DFT results

antifluorite Li2Se in Fm-3m, no. 225 by HSE06@PBE → calculated smallest direct gap 4.292 eV
CrHfEuKO6 in F-43m, no. 216 by PBEsol (remark: doubtful) → density of states within about 0.2 eV of the Fermi level 0.691 states/eV per atom, spin polarisation near the Fermi level 100 %